HfTaW2Mo4 in P4/mmm / rSCAN / density of states within about 0.2 eV of the Fermi level: 0.566 states/eV per atom
ScInN2 in C2/m / DD-r2SCANH / computed band gap: 2.54 eV
B₃P₂Sb in Imm2, orthorhombic, under 2 GPa / r2SCAN meta-GGA / longest distance from B to its first shell of neighbours: 2.195 Å / change in volume: -1.344 %
SnPbAuCl₇ in P1, triclinic / HSE06 hybrid DFT / computed band gap: 2.10 eV
Ti₂AlN MAX phase / DFT (PBEsol) / resistivity at 300 K: 18.0 μΩ cm [experiment: resistivity 35.002 μΩ cm (MAX phase, polycrystal, conductivity of a pellet)]
MgLa₂SnO₆ in R-3, rhombohedral, ε_[0001] = +2.4%, uniaxial / optPBE-vdW / energy relative to the unstrained cell: 4.200 meV/atom / uniaxial stress, positive in tension: 4.370 GPa
YPt2Al in P63/mmc / DFT (PBEsol) / density of states within about 0.2 eV of the Fermi level: 0.502 states/eV per atom / shear modulus (Hill average): 52.12 GPa / Young's modulus (Hill average): 139.3 GPa / elastic constant C11: 218.8 GPa / elastic constant C12: 133.6 GPa / elastic constant C13: 96.85 GPa
SnCl₃Br in Pmn2₁, orthorhombic / PET-OMat-S+D3(BJ) (machine-learned potential) / volume: 33.3 Å³/atom
MgBe3H4F4 in C2 / mTASK / hole mass (harmonic mean over directions): 4.277 m_e
SnPb₃SSe₃ in R3m, rhombohedral / HSE06 hybrid DFT (remark: doubtful: it includes the strain energy of another functional's geometry) / formation energy: -0.53 eV/atom
KNaYScSe₄ in P2/m, monoclinic / r2SCAN+D3(BJ) (remark: doubtful) / electron effective mass: 0.69 m_e
VWP₂ in Imm2, orthorhombic / TM / volume: 13.6 Å³/atom